Simulation summary

formula; symmetry; case; theory; remark; distance from the B atom to its nearest neighbour, S (charge +5) [Å]; displacement of the B atom from the lattice site (charge +5) [Å]; distance from the B atom to its nearest neighbour, S (charge +3) [Å]; displacement of the B atom from the lattice site (charge +3) [Å]; distance from the B atom to its nearest neighbour, Zn (charge 0) [Å]; displacement of the B atom from the lattice site (charge 0) [Å]
Zn4SeS3; P-43m; B on S's site, an ordered alloy; r²SCAN; this charge state isn't settled; 1.82; 2.84; 1.84; 2.37; 2.13; 0.06